Simulation summary

Ba3Lu4O9 [R32] by r2SCAN meta-GGA => rms thermal displacement of Ba atoms parallel to c at 298 K 0.174 angstrom, root-mean-square displacement of barium perpendicular to the c axis at 298 K 0.104 angstrom, rms thermal displacement of Lu atoms parallel to c at 298 K 0.065 angstrom, root-mean-square displacement of lutetium perpendicular to the c axis at 298 K 0.067 angstrom, rms thermal displacement of O atoms parallel to c at 298 K 0.099 angstrom, root-mean-square displacement of oxygen perpendicular to the c axis at 298 K 0.122 angstrom
monoclinic K₂BiScTe₄ [#10] by r2SCAN+rVV10 => u_rms(Sc) along a at 298 K 0.110 angstrom, square root of the b-axis mean-square displacement of Sc at 298 K 0.109 angstrom, rms thermal displacement of Sc atoms parallel to c at 298 K 0.119 angstrom, u_rms(Te) along a at 298 K 0.110 angstrom, square root of the b-axis mean-square displacement of Te at 298 K 0.105 angstrom, rms thermal displacement of Te atoms parallel to c at 298 K 0.109 angstrom
orthorhombic CsSnF₃ (cesium trifluorostannate) [#62] by r2SCAN meta-GGA => u_rms(F) along a at 298 K 0.211 angstrom, square root of the b-axis mean-square displacement of F at 298 K 0.162 angstrom, rms thermal displacement of F atoms parallel to c at 298 K 0.187 angstrom
monoclinic C₄H₄BrCsN₂O₃ [#14] by r2SCAN+rVV10 => u_rms(H) along a at 298 K 0.196 angstrom, square root of the b-axis mean-square displacement of H at 298 K 0.203 angstrom, rms thermal displacement of H atoms parallel to c at 298 K 0.206 angstrom, u_rms(Br) along a at 298 K 0.167 angstrom, square root of the b-axis mean-square displacement of Br at 298 K 0.159 angstrom, rms thermal displacement of Br atoms parallel to c at 298 K 0.163 angstrom
monoclinic Zn₂MnTeO₆ [#15] by r2SCAN+U => u_rms(Te) along a at 298 K 0.065 angstrom, square root of the b-axis mean-square displacement of Te at 298 K 0.059 angstrom, rms thermal displacement of Te atoms parallel to c at 298 K 0.056 angstrom, u_rms(O) along a at 298 K 0.090 angstrom, square root of the b-axis mean-square displacement of O at 298 K 0.082 angstrom, rms thermal displacement of O atoms parallel to c at 298 K 0.079 angstrom
orthorhombic Ba₂LaF₆ [#71] by r2SCAN meta-GGA => u_rms(F) along a at 298 K 0.119 angstrom, square root of the b-axis mean-square displacement of F at 298 K 0.109 angstrom, rms thermal displacement of F atoms parallel to c at 298 K 0.117 angstrom
orthorhombic ScCoSi [#62] by r2SCAN meta-GGA => u_rms(Si) along a at 298 K 0.066 angstrom, square root of the b-axis mean-square displacement of Si at 298 K 0.061 angstrom, rms thermal displacement of Si atoms parallel to c at 298 K 0.075 angstrom
monoclinic SrCdB₂O₅ [#15] by r2SCAN meta-GGA => u_rms(B) along a at 298 K 0.080 angstrom, square root of the b-axis mean-square displacement of B at 298 K 0.085 angstrom, rms thermal displacement of B atoms parallel to c at 298 K 0.080 angstrom, u_rms(O) along a at 298 K 0.094 angstrom, square root of the b-axis mean-square displacement of O at 298 K 0.106 angstrom, rms thermal displacement of O atoms parallel to c at 298 K 0.091 angstrom
Cu2MnGeSe4 [Pmn21] by r2SCAN meta-GGA => u_rms(Cu) along a at 298 K 0.135 angstrom, square root of the b-axis mean-square displacement of Cu at 298 K 0.139 angstrom, rms thermal displacement of Cu atoms parallel to c at 298 K 0.130 angstrom, u_rms(Mn) along a at 298 K 0.120 angstrom, square root of the b-axis mean-square displacement of Mn at 298 K 0.129 angstrom, rms thermal displacement of Mn atoms parallel to c at 298 K 0.121 angstrom
trigonal MoSeS (molybdenum sulfoselenide) [#164] by r2SCAN+rVV10 => rms thermal displacement of Mo atoms parallel to c at 298 K 0.083 angstrom, root-mean-square displacement of molybdenum perpendicular to the c axis at 298 K 0.061 angstrom, rms thermal displacement of Se atoms parallel to c at 298 K 0.086 angstrom, root-mean-square displacement of selenium perpendicular to the c axis at 298 K 0.074 angstrom, rms thermal displacement of S atoms parallel to c at 298 K 0.086 angstrom, root-mean-square displacement of sulfur perpendicular to the c axis at 298 K 0.075 angstrom
LiAuF4 [C2/c] by r2SCAN meta-GGA => u_rms(F) along a at 298 K 0.132 angstrom, square root of the b-axis mean-square displacement of F at 298 K 0.147 angstrom, rms thermal displacement of F atoms parallel to c at 298 K 0.136 angstrom
monoclinic Na₂Ge₃P₃ [#12] by r2SCAN meta-GGA => u_rms(P) along a at 298 K 0.115 angstrom, square root of the b-axis mean-square displacement of P at 298 K 0.094 angstrom, rms thermal displacement of P atoms parallel to c at 298 K 0.110 angstrom
monoclinic SrFe(PO₄)F₂ [#14] by r2SCAN+U => u_rms(F) along a at 298 K 0.106 angstrom, square root of the b-axis mean-square displacement of F at 298 K 0.097 angstrom, rms thermal displacement of F atoms parallel to c at 298 K 0.093 angstrom
orthorhombic PdPtS₂ [#53] by r2SCAN meta-GGA => u_rms(Pd) along a at 298 K 0.069 angstrom, square root of the b-axis mean-square displacement of Pd at 298 K 0.091 angstrom, rms thermal displacement of Pd atoms parallel to c at 298 K 0.091 angstrom, u_rms(Pt) along a at 298 K 0.067 angstrom, square root of the b-axis mean-square displacement of Pt at 298 K 0.083 angstrom, rms thermal displacement of Pt atoms parallel to c at 298 K 0.082 angstrom
rhombohedral Sr₆BiFe(BO₃)₆ [#148] by r2SCAN+U => rms thermal displacement of Sr atoms parallel to c at 298 K 0.086 angstrom, root-mean-square displacement of strontium perpendicular to the c axis at 298 K 0.090 angstrom, rms thermal displacement of Bi atoms parallel to c at 298 K 0.073 angstrom, root-mean-square displacement of bismuth perpendicular to the c axis at 298 K 0.081 angstrom, rms thermal displacement of Fe atoms parallel to c at 298 K 0.068 angstrom, root-mean-square displacement of iron perpendicular to the c axis at 298 K 0.074 angstrom
ZnPtSbO6 [P-31c] by r2SCAN meta-GGA => rms thermal displacement of Zn atoms parallel to c at 298 K 0.094 angstrom, root-mean-square displacement of zinc perpendicular to the c axis at 298 K 0.085 angstrom, rms thermal displacement of Pt atoms parallel to c at 298 K 0.062 angstrom, root-mean-square displacement of platinum perpendicular to the c axis at 298 K 0.054 angstrom, rms thermal displacement of Sb atoms parallel to c at 298 K 0.070 angstrom, root-mean-square displacement of antimony perpendicular to the c axis at 298 K 0.061 angstrom
Al5O3N3 [Pmm2] by r2SCAN meta-GGA => u_rms(Al) along a at 298 K 0.060 angstrom, square root of the b-axis mean-square displacement of Al at 298 K 0.062 angstrom, rms thermal displacement of Al atoms parallel to c at 298 K 0.064 angstrom, u_rms(O) along a at 298 K 0.079 angstrom, square root of the b-axis mean-square displacement of O at 298 K 0.070 angstrom, rms thermal displacement of O atoms parallel to c at 298 K 0.076 angstrom
trigonal SrNiCoF₆ [#163] by r2SCAN+U => rms thermal displacement of Sr atoms parallel to c at 298 K 0.083 angstrom, root-mean-square displacement of strontium perpendicular to the c axis at 298 K 0.101 angstrom, rms thermal displacement of Ni atoms parallel to c at 298 K 0.103 angstrom, root-mean-square displacement of nickel perpendicular to the c axis at 298 K 0.086 angstrom, rms thermal displacement of Co atoms parallel to c at 298 K 0.110 angstrom, root-mean-square displacement of cobalt perpendicular to the c axis at 298 K 0.087 angstrom
Nd3NiAlS7 [P63] by r2SCAN meta-GGA => rms thermal displacement of Nd atoms parallel to c at 298 K 0.094 angstrom, root-mean-square displacement of neodymium perpendicular to the c axis at 298 K 0.089 angstrom, rms thermal displacement of Ni atoms parallel to c at 298 K 0.098 angstrom, root-mean-square displacement of nickel perpendicular to the c axis at 298 K 0.094 angstrom, rms thermal displacement of Al atoms parallel to c at 298 K 0.079 angstrom, root-mean-square displacement of aluminum perpendicular to the c axis at 298 K 0.094 angstrom
monoclinic Cr₂S₃ (dichromium trisulfide) [#11] by r2SCAN meta-GGA => u_rms(Cr) along a at 298 K 0.079 angstrom, square root of the b-axis mean-square displacement of Cr at 298 K 0.071 angstrom, rms thermal displacement of Cr atoms parallel to c at 298 K 0.078 angstrom, u_rms(S) along a at 298 K 0.078 angstrom, square root of the b-axis mean-square displacement of S at 298 K 0.075 angstrom, rms thermal displacement of S atoms parallel to c at 298 K 0.081 angstrom
Na2Ca3Br8 [C2/m] by r2SCAN+rVV10 => u_rms(Br) along a at 298 K 0.181 angstrom, square root of the b-axis mean-square displacement of Br at 298 K 0.171 angstrom, rms thermal displacement of Br atoms parallel to c at 298 K 0.184 angstrom
Ba2SiTe2Se2 [P21/m] by r2SCAN+rVV10 => u_rms(Te) along a at 298 K 0.130 angstrom, square root of the b-axis mean-square displacement of Te at 298 K 0.146 angstrom, rms thermal displacement of Te atoms parallel to c at 298 K 0.113 angstrom, u_rms(Se) along a at 298 K 0.126 angstrom, square root of the b-axis mean-square displacement of Se at 298 K 0.102 angstrom, rms thermal displacement of Se atoms parallel to c at 298 K 0.127 angstrom
monoclinic MgAsS₃ [#12] by r2SCAN+rVV10 => u_rms(S) along a at 298 K 0.100 angstrom, square root of the b-axis mean-square displacement of S at 298 K 0.102 angstrom, rms thermal displacement of S atoms parallel to c at 298 K 0.122 angstrom
stillwellite-type PrGeBO₅ [#144] by r2SCAN meta-GGA => rms thermal displacement of Pr atoms parallel to c at 298 K 0.069 angstrom, root-mean-square displacement of praseodymium perpendicular to the c axis at 298 K 0.068 angstrom, rms thermal displacement of Ge atoms parallel to c at 298 K 0.056 angstrom, root-mean-square displacement of germanium perpendicular to the c axis at 298 K 0.066 angstrom, rms thermal displacement of B atoms parallel to c at 298 K 0.065 angstrom, root-mean-square displacement of boron perpendicular to the c axis at 298 K 0.070 angstrom
Sc3SiSe2 [C2/c] by r2SCAN meta-GGA => u_rms(Sc) along a at 298 K 0.085 angstrom, square root of the b-axis mean-square displacement of Sc at 298 K 0.084 angstrom, rms thermal displacement of Sc atoms parallel to c at 298 K 0.086 angstrom, u_rms(Si) along a at 298 K 0.078 angstrom, square root of the b-axis mean-square displacement of Si at 298 K 0.077 angstrom, rms thermal displacement of Si atoms parallel to c at 298 K 0.078 angstrom
orthorhombic Y₃HfN₄ [#65] by r2SCAN meta-GGA => u_rms(Y) along a at 298 K 0.055 angstrom, square root of the b-axis mean-square displacement of Y at 298 K 0.055 angstrom, rms thermal displacement of Y atoms parallel to c at 298 K 0.054 angstrom, u_rms(Hf) along a at 298 K 0.056 angstrom, square root of the b-axis mean-square displacement of Hf at 298 K 0.056 angstrom, rms thermal displacement of Hf atoms parallel to c at 298 K 0.060 angstrom
Rb2Se2 [P-62m] by r2SCAN+rVV10 => rms thermal displacement of Rb atoms parallel to c at 298 K 0.180 angstrom, root-mean-square displacement of rubidium perpendicular to the c axis at 298 K 0.158 angstrom, rms thermal displacement of Se atoms parallel to c at 298 K 0.152 angstrom, root-mean-square displacement of selenium perpendicular to the c axis at 298 K 0.168 angstrom
Nd4N2Te3 [Pnma] by r2SCAN+rVV10 => u_rms(Te) along a at 298 K 0.099 angstrom, square root of the b-axis mean-square displacement of Te at 298 K 0.109 angstrom, rms thermal displacement of Te atoms parallel to c at 298 K 0.097 angstrom
tetragonal CaTaWO₆ [#102] by r2SCAN+U => rms thermal displacement of O atoms parallel to c at 298 K 0.075 angstrom, root-mean-square displacement of oxygen perpendicular to the c axis at 298 K 0.084 angstrom
orthorhombic CaMgGeO₄ [#62] by r2SCAN meta-GGA => u_rms(Ca) along a at 298 K 0.073 angstrom, square root of the b-axis mean-square displacement of Ca at 298 K 0.077 angstrom, rms thermal displacement of Ca atoms parallel to c at 298 K 0.081 angstrom, u_rms(Mg) along a at 298 K 0.085 angstrom, square root of the b-axis mean-square displacement of Mg at 298 K 0.077 angstrom, rms thermal displacement of Mg atoms parallel to c at 298 K 0.075 angstrom
trigonal FePdSbO₆ [#163] by r2SCAN+U => rms thermal displacement of O atoms parallel to c at 298 K 0.072 angstrom, root-mean-square displacement of oxygen perpendicular to the c axis at 298 K 0.068 angstrom
RhAsS [Pca21] by r2SCAN meta-GGA => u_rms(S) along a at 298 K 0.060 angstrom, square root of the b-axis mean-square displacement of S at 298 K 0.060 angstrom, rms thermal displacement of S atoms parallel to c at 298 K 0.061 angstrom